1. Bi2Se3, sheet: PBEsol calculated Eg 0.84 eV
2. AgAlSeS (space group I2_12_12_1), -2% biaxial strain in the (001) plane: PBEsol calculated Eg 1.49 eV
3. SrCaCd2O4 (space group P4/mmm): r2SCAN+rVV10 calculated Eg 0.00 eV
4. Zn2As2O7 (space group C2/m): r2SCAN calculated Eg 2.20 eV
5. BaHfAsBi (space group R3m): WC calculated Eg 0.00 eV
6. B3P2N, sheet: PBE calculated Eg 0.91 eV
7. Y2ScInN4 (space group C2/m): PBEsol calculated Eg 0.88 eV
8. Hg2SeTe (space group P3m1): r2SCANh (remark: doubtful: the k-mesh, or the interpolation on it, may be too coarse) calculated Eg 0.23 eV
9. CsMnP (space group P4/nmm), spins alternating (110) planes: PBE calculated Eg 0.00 eV
10. anti-Ruddlesden-Popper Ba4Sb2O (space group I4/mmm): HSE06@PBE calculated Eg 1.16 eV
11. KHAs2O6 (space group P21/c), +2.4% biaxial strain in the (100) plane: HSE06@PBE calculated Eg 4.45 eV
12. AlBN2 (space group R3m), +2% biaxial strain in the (0001) plane, other dimensions held: GW (G₀W₀@PBE) calculated Eg 4.65 eV
13. Zn2SnGeN4 (space group Pc), +2% uniaxial strain along [100]: PBEsol calculated Eg 0.65 eV
14. mercury monochloride (space group I4/mmm): PBE0@PBE calculated Eg 3.96 eV [lab value: band gap 3.5 eV]
15. ZrPtS4 (space group P-1): HSE06@PBE calculated Eg 1.72 eV
16. MnTiCl6, sheet, -2.4% biaxial strain in its plane: PBE calculated Eg 0.71 eV